GaCdSbS (R3m) / derived from AMSET without the carriers' screening of phonons (r2SCAN's bands fitted to HSE06's, with spin-orbit coupling), and from the phonons' Boltzmann equation (r2SCAN+rVV10) / peak figure of merit with holes at 300 K for the calculated lattice 0.0175
TiLaSbO6 (P312) / DFT-r2SCAN / density 5.48 g/cm³ / energy above competing phases 8 meV/atom / cohesive energy 5.98 eV/atom
ZnCd2Te2Se (Cm) / DFT-HSE06 / theoretical least direct gap 1.55 eV / theoretical band gap with spin-orbit coupling 1.33 eV
(0 2 3)-oriented PdNa2O2 surface (Cmc21) / r2SCAN+rVV10 (remark: may be polar) / surface energy 1.16 J/m2
Sn2CaO5 (Pbam) / a fit to the RPA's screening (on r2SCAN's bands) / inverse range of the screening 1.40 Å⁻¹
(0 1 1)-oriented Zn9Ni2Sc3 surface (Immm), non-spin-polarized / DFT-r2SCAN / work function 4.14 eV
LuRe2 (P63/mmc) / r2SCAN, for the best-conducting or the mean polarisation (remark: above a zero of ε1 at 1.00 eV that is too damped to count) / energy of the lowest plasmon for the best-conducting or the mean polarisation 19.04 eV
double perovskite Ba2MnWO6 (Fm-3m) / Meep, on r2SCAN+U with the gap of HSE06 / wire-grid extinction ratio at 365 nm 0.5 dB / wire-grid transmittance at 365 nm 95 %
K2V3O8 (P4bm), (100) surface / DFT-r2SCAN / ionization energy 4.62 eV
AlGaCu2Te4 (I-4) / AMSET without the carriers' screening of phonons (r2SCAN's bands fitted to HSE06's, with spin-orbit coupling) / mobility of holes at 600 K by AMSET 91 cm²/(V s) / peak power factor with holes at 600 K by AMSET 27.6 μW/(cm K²) / Seebeck coefficient with 10¹⁹ holes per cm³ at 600 K by AMSET 356 μV/K / peak figure of merit with holes at 600 K for an assumed lattice 0.88 / mobility of holes at 600 K by AMSET along the second-best axis 87 cm²/(V s) / rate at which polar phonons scatter holes in the pure crystal at 600 K 36.6 per ps
Pt6TiZr (P63/mmc) / r2SCAN, from the Fermi surface / mean plasma frequency 1.79 eV
Th2SiS (R-3m) / DFT-r2SCAN / density 8.45 g/cm³ / cohesive energy 6.29 eV/atom / states at Fermi level 0.621 per eV per atom
Tb4N3 (I4/mmm) / DFT-r2SCAN / formation energy -1.61 eV/atom
CaTe (I-4m2) / r2SCAN+rVV10 / density 3.73 g/cm³ / cohesive energy 3.99 eV/atom; vs observed: CaTe (B1, Fm-3m): density = 4.33 g/cm³; CaTe (Fm-3m): cohesive energy = 662 kJ/mol (heats of formation)
Fe8Co3ZnO16 (P-4m2) / Boltzmann equation in r2SCAN+U (remark: without scattering by spins) / ratio of the best direction's lattice thermal conductivity to the worst's at 300 K by the Boltzmann equation in r2SCAN+U 1.06 / lattice thermal conductivity in its worst direction at 300 K by the Boltzmann equation in r2SCAN+U 20.35 W/(m K) / mean lattice thermal conductivity in r2SCAN+U at 300 K 20.8 W/(m K)
AlHf4P (P4/mcc) / DFT-r2SCAN / volume 18.8 Å³/atom